Calculated properties

We ran r2SCAN and HSE06 on wurtzite MnSe (remark: signs depend on the cell's orientation) and found that its piezoelectric constant d15 is -5.6 pC/N, its piezoelectric constant d31 is -3.0 pC/N and its piezoelectric constant d33 is 5.3 pC/N.

We ran r2SCAN+U and HSE06 on NiTiTaO₆ [No. 102] (remark: signs depend on the cell's orientation) and found that its piezoelectric constant d15 is 1.4 pC/N, its piezoelectric constant d31 is -0.3 pC/N and its piezoelectric constant d33 is 0.5 pC/N.

When Ca₄GdO(BO₃)₃ [No. 8] is calculated with r2SCAN and HSE06 (remark: signs depend on the cell's orientation), the piezoelectric constant d31 is 2.8 pC/N, the piezoelectric constant d32 is 3.2 pC/N, the piezoelectric constant d33 is -3.5 pC/N and the piezoelectric constant d35 is -0.7 pC/N.

We ran DFT-r2SCAN on RhSi₂O(PO₄)₃ [No. 150] (remark: signs depend on the cell's orientation) and found that its piezoelectric constant d11 is 0.3 pC/N and its piezoelectric constant d14 is 0.5 pC/N.

We ran r2SCAN+U and HSE06 on SrLaMo₂O₈ [No. 82] (remark: signs depend on the cell's orientation) and found that its piezoelectric constant d14 is -6.5 pC/N, its piezoelectric constant d15 is -1.2 pC/N, its piezoelectric constant d31 is -5.4 pC/N and its piezoelectric constant d36 is 10.6 pC/N.

We ran r2SCAN+rVV10 and r2SCAN on CsSmGeS₄ [No. 19] (remark: signs depend on the cell's orientation) and found that its piezoelectric constant d14 is 0.5 pC/N, its piezoelectric constant d25 is -2.9 pC/N and its piezoelectric constant d36 is 2.7 pC/N.

We ran r2SCAN+rVV10 and r2SCAN on BaCaZnSb₂ [No. 36] (remark: signs depend on the cell's orientation) and found that its piezoelectric constant d15 is 4.3 pC/N, its piezoelectric constant d24 is 15.3 pC/N, its piezoelectric constant d31 is 3.7 pC/N, its piezoelectric constant d32 is 9.1 pC/N and its piezoelectric constant d33 is -16.5 pC/N.

When ZnGaON [Pca21] is calculated with DFT-r2SCAN (remark: signs depend on the cell's orientation), the piezoelectric constant d15 is -5.5 pC/N, the piezoelectric constant d24 is -6.6 pC/N, the piezoelectric constant d31 is -2.4 pC/N, the piezoelectric constant d32 is -2.8 pC/N and the piezoelectric constant d33 is 4.7 pC/N.

We ran DFT-r2SCAN on Lu₃Y₁₃O₂₄ [No. 1] (remark: signs depend on the cell's orientation) and found that its piezoelectric constant d11 is 0.0 pC/N, its piezoelectric constant d12 is 0.0 pC/N, its piezoelectric constant d13 is 0.0 pC/N, its piezoelectric constant d14 is 0.1 pC/N, its piezoelectric constant d15 is 0.0 pC/N and its piezoelectric constant d16 is 0.0 pC/N.

We ran DFT-r2SCAN on Nb₃O₇F [No. 8] (remark: signs depend on the cell's orientation) and found that its piezoelectric constant d11 is 0.1 pC/N, its piezoelectric constant d12 is -0.1 pC/N, its piezoelectric constant d13 is 0.1 pC/N, its piezoelectric constant d15 is 0.8 pC/N, its piezoelectric constant d24 is 0.7 pC/N and its piezoelectric constant d26 is 0.5 pC/N.

We ran DFT-r2SCAN on YAB (YAl₃(BO₃)₄) (remark: signs depend on the cell's orientation) and found that its piezoelectric constant d11 is -5.7 pC/N and its piezoelectric constant d14 is 8.2 pC/N.

We ran DFT-r2SCAN on GeNb₂O₆ [No. 9] (remark: signs depend on the cell's orientation) and found that its piezoelectric constant d11 is 4.4 pC/N, its piezoelectric constant d12 is 0.9 pC/N, its piezoelectric constant d13 is 0.7 pC/N, its piezoelectric constant d15 is 3.6 pC/N, its piezoelectric constant d24 is 11.9 pC/N and its piezoelectric constant d26 is -1.4 pC/N.